Simulation summary

Crystal; Symmetry; Method; Result
AgInGeSe4; I-4; HSE06 with spin-orbit coupling; "density-of-states mass of the n side's electrons 0.21 mₑ; calculated excess of its least direct gap over that gap 0.00 eV"
Nb3P; I-4, No. 82; DFT-PBEsol; "phonon-limited resistivity at 300 K along the best direction 230.97 μΩ cm; ratio of the highest to the lowest resistivity by direction 1.08; phonon-limited resistivity at 77 K by Ziman's formula 34.13 μΩ cm; rise of the phonon-limited resistivity with temperature at 300 K 0.371 % per K; Drude lifetime of the electrons at 300 K 7.0 fs; plasma energy in PBEsol 1.69 eV"
In3VO6; R-3, No. 148; r²SCAN+U, with PBEsol+U's ε∞; static permittivity 12.4
NiSO4; Pnma, No. 62; r²SCAN+U; "shear modulus 53 GPa; Young's modulus 134 GPa"